Calculated properties

## uranium monosilicide (USi) [Pnma]
HISS results
calculated energy band gap: 0.0 eV

## RhCo2Ni3Al6 [P4mm], Fe at the Rh position (FeRh), substitution level 1/4
BEEF-vdW results
remark: doubtful
net spin magnetisation per cell: 1.608 Bohr magnetons

## YSi3 [I4/mmm], vanadium at the Y position (site 2 of 2), substitution level 1/8
HSE06 results
remark: doubtful
substitution energy: 2.5 eV

## Ti2Ru5Al3 [P2/m], (110) facet, film thickness 5.5 Å
HSE06 results
calculated energy band gap: 0.0 eV

## Ga2BiSbO8 [Cmmm], neutral Bi vacancy (VBi), cell size N_atoms = 48
PBEsol results
net spin magnetisation per cell: 4.946 Bohr magnetons
maximum atom-resolved spin moment: 0.806 Bohr magnetons

## KRbAg2O4 [Amm2]
AM05 results
average volume per atom: 21 Å³/atom

## AgCo2GaF8 [Cmmm], neutral H at an interstitial site (H_{i}), 24 atoms per supercell, pure elements as reference
LDA results
remark: not the ground state; doubtful: it includes the strain energy of another functional's geometry
formation energy: -0.4 eV

## CaMg2Y3 [P4/mmm], Li at the Mg position (LiMg), substitution level 1/8
PBEsol results
substitution energy: 0.5 eV

## 1T-platinum disulfide, Nb at the Pt position (NbPt), substitution level 1/9
LDA results
remark: doubtful
net spin magnetisation per cell: 0.325 Bohr magnetons
maximum atom-resolved spin moment: 0.086 Bohr magnetons

## Pt4S3Se5 [Pm], sheet, 1 layer
r²SCAN-L results
remark: doubtful
E_vac − E_VBM: 5.8 eV

## CeTiGe [P4/nmm]
PBEsol results
enthalpy of formation: -0.6 eV per atom

## In3Al2P3Sb2 [R3m], (11-20) facet, film thickness 4.2 Å
PBEsol results
EA: 3.8 eV

## ScRhSi3 [Cmmm], Pt substituting for Rh, 10% Pt
r²SCAN+D3(BJ)+SOC results
DOS near E_F (about ±0.4 eV): 0.385 states/eV per atom

## MgPtPdAg [Pmmm], neutral Mg vacancy (VMg), cell size N_atoms = 32
LDA results
DOS near E_F (about ±0.4 eV): 0.513 states/eV per atom

## Cd6HgS6Se [R3m], neutral S vacancy (site 2 of 6), 42-atom cell
TPSSh results
calculated largest eigenvalue gap in the neighborhood of the Fermi level: 1.309 eV
calculated E_LUMO − E_HOMO: 1.309 eV

## CoIrSb2P2 [Pc]
SCAN results
remark: doubtful: it includes the strain energy of another functional's geometry
enthalpy of formation: -0.5 eV per atom